DFT results

r2SCAN gives orthorhombic BaAlInSe2Te2 [Ama2] a mean high-frequency relative permittivity of 5.788 and an isotropically averaged refractive index n(λ → ∞) of 2.406.
r2SCAN gives orthorhombic Y3NbO7 [Cmcm] a directionally averaged hole effective mass (harmonic mean) of 2.024 m_0.
HSE06 gives hexagonal CdGa [P-6m2] (on the lattice of MgGa) a calculated band gap Eg of 0.00 eV.
HSE06 gives cubic CeAg2Ga [Fm-3m] a calculated band gap Eg of 0.00 eV.
PBEsol+DMFT gives tetragonal Rh5Zn [P4/mmm] a largest paramagnetic-state d-shell local moment at long times of 0.152 μB, a maximum instantaneous local moment of a d shell of 1.325 μB and a quasiparticle mass enhancement factor m*/mb of 1.240.
Stillinger-Weber (force field) gives monoclinic ordered Cd0.25Zn0.75Se0.5Te0.5 [Pm] a G_VRH of 28.52 GPa, an aggregate Young's modulus Y (VRH) of 74.45 GPa, a VRH Poisson's ratio of 0.305, an isotropic aggregate VP of 4.264 km s⁻¹, a speed of sound (shear waves, polycrystal) of 2.257 km s⁻¹ and a θD from elastic constants of 251.1 K.
r2SCAN+rVV10 gives triclinic MgBiSbF12 [P1] (+3% biaxial strain in the (001) plane) a cell volume per atom of 13.5 Å3/atom.
r2SCAN gives orthorhombic TaAl [Immm] a cell volume per atom of 17.3 Å3/atom.